crystal	system	method	remark	result
(0001) surface of α-quartz SiO₂ with 9.7 F per nm²	etch step (*O)2SiF2 + Cl(g) → (*O)SiClF2 + *O• (Cl• breaking the Si-O back bond, from the Si side), 1.44 nm² slab cell	HSE06-D3(BJ)//r2SCAN+rVV10 with a CCSD(T) cluster correction	this method missed its lab check on barriers; semilocal DFT tends to lower or remove radicals' barriers; without the halogen atom's spin-orbit coupling	relative energy of the transition state, with the separated reactants as zero 1.90 eV
non-crystalline TiSi₂O₆	reaction Si-O + NH3 → Si-NH2 + H-O of one molecule with one Si-O bond, one representative site, d(Si–O) = 1.61 Å, ∠Si–O–Si = 134°, attacked Si bound to 4 O, leaving O to 2 Si	r2SCAN on r2SCAN+rVV10 geometries	barely checked against measurements; a learned potential made the glass; other bonds change too; probably about 0.2 eV too low, to judge by coupled cluster on molecules; the search is unsure in glasses with a metal; the attacked bond doesn't fully break; counted from a lower form of the glass	energy of the activated complex relative to the free gas and the bare glass 2.05 eV
hydrogenated amorphous silicon carbonitride (SiCN:H) with 21% H (modelled as Si46N32C26H28)	reaction Si-H + HCl → Si-Cl + H2 of one molecule with one Si-H bond, at one 1.5 Å bond picked as typical, with the attacked Si bonded to H at 1.50, C at 1.82, C at 1.84 and C at 1.88 Å, and the leaving H to 1 Si	rev-vdW-DF2 on r2SCAN+rVV10 geometries	barely checked against measurements; the glass is a bond-switching model; other bonds change too; this glass's gap and easiest reactions may be those of defects; probably about 0.2 eV too low, to judge by coupled cluster on molecules	energy of the activated complex relative to the free gas and the bare glass 1.14 eV; barrier to reaction from the molecule's energetically most favourable state beside the bond 0.48 eV
non-crystalline CaMgSi₂O₆	reaction Ca-O + NH3 → Ca-NH2 + H-O of one molecule with one Ca-O bond, arithmetic mean across 3 typical bonds	PBE0-D3(BJ) on r2SCAN+rVV10 geometries	barely checked against measurements; a learned potential made the glass; probably about 0.2 eV too low, to judge by coupled cluster on molecules; the search is unsure in glasses with a metal; many such bonds gave no path; at some sites the attacked bond doesn't fully break; at some sites it includes a lasting rearrangement of the glass; at some sites a higher saddle may lie on the way	energy of the activated complex relative to the free gas and the bare glass 1.86 eV
a-SiC:H with 42 at.% H (modeled as Si₄₀C₄₄H₆₀)	reaction Si-H + HBr → Si-Br + H2 of one molecule with one Si-H bond, arithmetic mean across 3 typical bonds	r2SCAN+rVV10	barely checked against measurements; the glass is a bond-switching model; probably about 0.2 eV too low, to judge by coupled cluster on molecules; a higher saddle may lie on the way; at some sites it includes a lasting rearrangement of the glass	energy of the activated complex relative to the free gas and the bare glass 1.66 eV
non-crystalline Ga₂O₃	reaction Ga-O + NH3 → Ga-NH2 + H-O of one molecule with one Ga-O bond, min. found across such bonds	r2SCAN on r2SCAN+rVV10 geometries	barely checked against measurements; a learned potential made the glass; probably about 0.2 eV too low, to judge by coupled cluster on molecules; the search is unsure in glasses with a metal; the attacked bond doesn't fully break; includes a lasting rearrangement of the glass	energy of the activated complex relative to the free gas and the bare glass 0.03 eV
non-crystalline GeSe	reaction Ge-Se + H2 → Ge-H + H-Se of one molecule with one Ge-Se bond, for a representative 2.38 Å Ge–Se bond, attacked Ge coordinated by 2 Se and 2 Ge, leaving Se by 2 Ge, Ge–Se–Ge angle 105°	r2SCAN+rVV10	barely checked against measurements; a learned potential made the glass; other bonds change too; probably about 0.2 eV too low, to judge by coupled cluster on molecules	energy of the activated complex relative to the free gas and the bare glass 1.81 eV; barrier to reaction from the molecule's energetically most favourable state beside the bond 1.21 eV
non-crystalline GeSe₂	reaction Se-Se + H2 → Se-H + H-Se of one molecule with one Se-Se bond, at a representative 2.35 Å bond whose attacked Se binds 1 Se and 1 Ge and whose leaving Se binds 1 Se and 1 Ge at 94° to the bond	PBE0-D3(BJ) on r2SCAN+rVV10 geometries	barely checked against measurements; a learned potential made the glass; other bonds change too; probably about 0.2 eV too low, to judge by coupled cluster on molecules	energy of the activated complex relative to the free gas and the bare glass 1.77 eV; barrier to reaction from the molecule's energetically most favourable state beside the bond 1.94 eV
non-crystalline As₂Se₃	reaction As-Se + HF → As-F + H-Se of one molecule with one As-Se bond, scissile bond of 2.43 Å chosen to give a low-energy product, attacked As center 3-fold coordinated by Se, departing Se 2-fold by As with a bond angle of 88°	r2SCAN+rVV10	barely checked against measurements; a learned potential made the glass; other bonds change too; probably about 0.2 eV too low, to judge by coupled cluster on molecules; the highest of 3 saddles	energy of the activated complex relative to the free gas and the bare glass 1.01 eV; barrier to reaction from the molecule's energetically most favourable state beside the bond 1.46 eV
SiOₓ glass (x = 1.5, simulated as Si₄₄O₆₆)	reaction Si-O + H2 → Si-H + H-O of one molecule with one Si-O bond, at one 1.65 Å bond picked for a low product, with the attacked Si bonded to 2 O and 2 Si, and the leaving O to 2 Si at an angle of 153° to the bond	PBE0-D3(BJ) on r2SCAN+rVV10 geometries	barely checked against measurements; the glass is a bond-switching model; probably about 0.2 eV too low, to judge by coupled cluster on molecules	energy of the activated complex relative to the free gas and the bare glass 2.01 eV; barrier to reaction from the molecule's energetically most favourable state beside the bond 2.00 eV
amorphous SiOCN with 11% H (modelled as Si40O40N18C10H14)	reaction Si-O + HBr → Si-Br + H-O of one molecule with one Si-O bond, at one 1.67 Å bond picked for a low product, with the attacked Si bonded to 3 O and 1 C, and the leaving O to 2 Si at an angle of 153° to the bond	PBE0-D3(BJ) on r2SCAN+rVV10 geometries	barely checked against measurements; the glass is a bond-switching model; probably about 0.2 eV too low, to judge by coupled cluster on molecules	energy of the activated complex relative to the free gas and the bare glass 0.94 eV; barrier to reaction from the molecule's energetically most favourable state beside the bond 1.56 eV
non-crystalline HfSiO₄	reaction Hf-O + HBr → Hf-Br + H-O of one molecule with one Hf-O bond, single representative site, r(Hf–O) = 2.11 Å, 6 O on the attacked Hf, 1 Si + 2 Hf on the leaving O, angles to the bond 92°/135°	r2SCAN+rVV10	barely checked against measurements; a learned potential made the glass; probably about 0.2 eV too low, to judge by coupled cluster on molecules; the search is unsure in glasses with a metal; the attacked bond doesn't fully break	energy of the activated complex relative to the free gas and the bare glass 1.51 eV